Calculated properties

| Crystal | Symmetry | System | Theory | Near-Fermi-level density of states (DOS, window half-width ≈ 0.2 eV) [states/eV per atom] | Mean carrier speed at the Fermi energy [10⁵ m/s] |
|---|---|---|---|---|---|
| V2Cu | Fmmm | +0.8% biaxial strain in the (001) plane | TPSS | 0.841 | 3.345 |